With rVV10, we obtain for Sn-site Cu (CuSn) (site 2 of 5) in tin zinc oxide (Sn7ZnO8) (Amm2, No. 38) (1 of 14 replaced) a substitution energy of 2.04 eV.